* α-cristobalite SiO2(101) with a single-silanol density of 4.9 nm⁻², band of the O-H stretch of weakly hydrogen-bonded OH bonded to Hf and Si (one mode per cell) at the reacting site after the step O-HfCl3* + H2S → O-HfCl2(SH)* + HCl (earlier: HfCl4 binds at O-H and loses Cl as HCl), 1.6 nm² cell: r2SCAN+rVV10 (remark: such values missed their lab check in r2SCAN+rVV10; the product may have lower forms) harmonic wavenumber 3594 cm-1, harmonic wavenumber with D in place of H 2617 cm-1
* ordered Sc0.125Al0.875N (Cm, #8), substitutional Cr on the Al site (Cr(Al)), an ordered alloy, on the 2a site with 4 N neighbours at a mean 1.91 Å: r2SCAN with HSE06 band edges (remark: the carriers may be the host's own; a charge may not be stable; this method missed its lab check) highest stable charge 3 e
* A-lanthana, vacancy-N pair (Vac(O)–N(O)), charge +1, on the O site with 4 La at 2.37 to 2.45 Å and the O site with 6 La at 2.73 Å: r²SCAN Bader charge of La (mean over 2 atoms 2.1 Å from the defect's centre) 2.01 e, Bader charge of La (one atom 2.9 Å from the defect's centre) 2.06 e, Bader charge of O (mean over 2 atoms 3.0 Å from the defect's centre) -1.44 e, Bader charge of O (mean over 2 atoms 3.2 Å from the defect's centre) -1.38 e, Bader charge of O (mean over 2 atoms 3.3 Å from the defect's centre) -1.35 e, Bader charge of La (mean over 2 atoms 3.4 Å from the defect's centre) 2.06 e
* non-crystalline In-Zn oxide of metal composition In:Zn = 1:5, Zn atom (bonded to 5 O; 3.98 Å from the defect) at an O vacancy holding one H (charge +1; as H on metal; the missing O was bonded to 1 In and 4 Zn; nearest metals Zn at 1.8 Å, Zn at 2.2 Å, In at 2.2 Å, Zn at 2.6 Å and Zn at 2.7 Å): HSE06 on r2SCAN geometries (remark: such values missed their lab check; a learned potential made the glass) quadrupole coupling C_Q of ⁶⁷Zn 11.6 MHz
* ZnCl3(OH)²⁻ (aq), tetrahedral, singlet: ωB97M-V/SMD//B3LYP-D4 with 12 explicit outer waters total intrinsic atomic orbital charge on the outer waters -0.51 e
* α-aluminum oxide (R-3c, #167), H-N pair (H(i)–N(O)), charge +1, spin 1/2, about C1 symmetry, nucleus: O with 4 Al at 1.86 to 2.00 Å, 2.68 Å from the atom with the most spin: HSE06 isotropic ¹⁷O hyperfine coupling a -5.63 MHz, axial ¹⁷O hyperfine coupling b (A∥ = a + 2b) -6.61 MHz, quadrupole coupling eQVzz/h of ¹⁷O 2.11 MHz, field-gradient asymmetry η 0.61, net spin on the atom (in its Voronoi cell) 0.036 electrons, net s spin on the atom (in its PAW sphere) 0.001 electrons
* amorphous InGaZnO4 (a-InGaZnO4), In atom (bonded to 5 O at 2.01 to 2.18 Å), defect-free, quenched sample 1: r²SCAN (remark: such values missed their lab check, which had only other elements; a learned potential made the glass) quadrupole coupling C_Q of ¹¹⁵In -188 MHz, field-gradient asymmetry η 0.79
* gas-phase reaction Zr(vinyl)4 → ZrH(vinyl)3 + C2H2: transition-state theory on r2SCAN-D4//ωB97M-V (remark: not checked against measurements; the saddle lies below the separated products) log10 of the high-pressure rate constant in s⁻¹ (200 °C) -5.5, log10 of the high-pressure rate constant in s⁻¹ (300 °C) -2.2, log10 of the high-pressure rate constant in s⁻¹ (400 °C) 0.1
* a free-standing (111) film of 5 cation layers cut from polar orthorhombic (Pca21) ZrO2, polar axis c, with 4 HF taken up on each face per 46 Å² cell: LDA on r2SCAN+rVV10 geometries (remark: not checked against measurements; some molecules are loosely bound and turn easily; sensitive to the arrangement of H) vacuum level at the polarization's positive face minus that at its negative face -2.13 eV
* Au (Fm-3m): r²SCAN (remark: not checked against measurements) share of the Fermi surface area (open sheets) 100 %
* [MnCl2(H2O)4]⁺(aq)/[MnCl2(H2O)4](aq) half-cell: ωB97M-V/SMD//B3LYP-D4 with no outer waters and a literature proton hydration energy (remark: this method missed its lab check; the method's mean absolute error on like measurements is 0.49 V) standard reduction potential vs SHE 1.78 V
* In-Ga-Zn oxide (amorphous, 5:1:6 metal atomic ratio), Zn atom (bonded to 4 O; 3.96 Å from the defect) at an O vacancy (charge 0; the missing O was bonded to 1 In, 1 Ga and 1 Zn; nearest metals Ga at 1.5 Å, Zn at 1.7 Å, In at 2.4 Å, Zn at 3.2 Å and In at 3.7 Å): r²SCAN (remark: not checked against measurements; a learned potential made the glass; with the core hole its sign may differ) initial-state Zn 1s binding-energy shift (relative to its element's mean in the defect-free film) -0.06 eV, initial-state Zn 1s binding-energy shift (relative to the same atom without the defect) -0.21 eV